BSF (P3m1, no. 156)
functional: r2SCAN+D3(BJ)
remark: without LO-TO splitting
ω_max(Γ): 1217 cm^-1

AgBiO2 (R-3m)
functional: DFT (PBEsol)
remark: without LO-TO splitting
ω_max(Γ): 550 cm^-1

CsRb2KS2 (P-4m2)
functional: DFT (PBEsol)
remark: without LO-TO splitting
ω_max(Γ): 180 cm^-1

MgHfSiO5 (Cc), on the lattice of MgTiSiO5
functional: r2SCAN meta-GGA
remark: without LO-TO splitting
ω_max(Γ): 1057 cm^-1

PtTeSe4 (C2/m, no. 12)
functional: rVV10
remark: without LO-TO splitting
ω_max(Γ): 201 cm^-1

Zn6SeSTe4 (I222, no. 23), -0.8% (010) biaxial strain
functional: Stillinger-Weber (force field)
remark: doubtful: it relaxed to a cell whose proportions differ from the given one's by over 8%; without LO-TO splitting
ω_max(Γ): 391 cm^-1

AgAlS2 (P3m1), +1% biaxial strain in the (10-10) plane
functional: HSE06 hybrid DFT
remark: without LO-TO splitting
ω_max(Γ): 444 cm^-1

BeCdGe2As4 (I-4, no. 82), +2% strain along the [001] axis, no transverse cell relaxation
functional: PET-OMat-S (machine-learned potential)
remark: without LO-TO splitting
ω_max(Γ): 451 cm^-1

ScTaAg8 (P4/m, no. 83)
functional: MACE-MPA-0 (machine-learned potential)
remark: without LO-TO splitting
ω_max(Γ): 177 cm^-1

AlCu (P6/mmm), -1.2% uniaxial strain along [1-100]
functional: HSEsol
remark: doubtful: differences from other cells or methods may come from unequal k-meshes, smearings or other settings; without LO-TO splitting
ω_max(Γ): 356 cm^-1

Ca4Cu3AuGa2 (Cm), +2% biaxial strain in the (001) plane, other dimensions held
functional: r2SCAN meta-GGA
remark: without LO-TO splitting
ω_max(Γ): 199 cm^-1

In7PSb6 (I-4m2, no. 119)
functional: DFT (PBEsol)
remark: without LO-TO splitting
ω_max(Γ): 265 cm^-1